With r2SCAN+rVV10, we obtain for initially bare Si0.5Ge0.5(100), with buckled dimers (p(2×2)), after adsorbing 13.1 Br per nm² (1.23 nm² cell) (remark: a rebuilt layer, which a real surface needn't reach; from a provisional projection; one random arrangement of the alloy) a mean ICOHP of the intact back bonds to Ge, Si before the modification (surface Ge bonded to 1 Br of the added atoms) of -4.65 eV and a mean ICOHP of the intact back bonds to Ge, Si after the modification (surface Ge bonded to 1 Br of the added atoms) of -4.71 eV.